DFT results

Task: estimate the ωB97M-V//r2SCAN+rVV10 result for the reaction SiH3Me → SiH2Me* + H* (opening one of the surface's Si-Si bonds; SiH3Me = methylsilane) on Si(110):H with one Si–H bond per top-layer atom (in-plane cell area 1.25 nm²) (remark: r2SCAN+rVV10 missed its lab check on barriers).
Answer: E<sub>TS</sub> − E<sub>IS</sub>, with the adsorbed state as initial state (IS) 2.94 eV and apparent activation energy relative to the separated reactants 2.69 eV

Task: estimate the LC-ωPBE-D3(BJ)/SMD//B3LYP-D4 result for aqueous-phase B–O bond scission by HF<sub>2</sub>⁻ in the borosilicate glass model cluster [B(OH)<sub>3</sub>-OSiH<sub>3</sub>]⁻ (dissociative mechanism, 3 additional explicit waters, etchant concentration 1 mol/L) (remark: this method missed its lab check; continuum solvation is poor at so high a charge).
Answer: reactant-complex free energy at 25 °C, referenced to the free reactants 21.7 kJ/mol, Gibbs energy of the first transition state relative to the separated reactants (B-O breaks and H transfer, 25 °C) 47.4 kJ/mol, ΔG(separated reactants → intermediate) for bond cleavage without replacement at 25 °C 6.0 kJ/mol, ΔG(separated reactants → transition state 2) for forming the B–F bond at 25 °C 41.3 kJ/mol and ΔG<sub>PC</sub> relative to isolated reactants (T = 25 °C) 10.4 kJ/mol

Q: What does ωB97M-V//ωB97X-D3(BJ) give for gaseous TiF (name: titanium monofluoride) (remark: not checked against measurements)?
A: The AIE is 6.82 eV, the vertical electron affinity (VEA) is 0.94 eV, the adiabatic electron affinity E<sub>ea</sub> is 0.97 eV and the anion vertical electron detachment energy (VEDE) is 0.99 eV.

Q: What does rev-vdW-DF2 give for Si in place of one Nb atom 3.3 Å below the Si-terminated NbSi2(10-12) surface (remark: this method missed its lab check on pure metals)?
A: The E<sub>sub</sub> (Si replacing Nb, solid Si and Nb as references) is 3.50 eV and the segregation energy E<sub>seg</sub> with respect to the same type of site at a depth of 4.1 Å (negative if this site is favoured) is -0.48 eV.